crystal, space group, method, result
Sr2Hf2SiCl5, Immm, PBEsol, unit-cell edge length a 3.897 Å; unit-cell edge length b 7.538 Å; lattice parameter c 16.01 Å; ρ_calc 5.207 g/cm3; nearest-neighbor distance averaged over all atoms 2.662 Å
Ba2NbTiO6, P4/mmm, MACE-MPA-0 (machine-learned potential), average volume per atom 13.8 Å³ per atom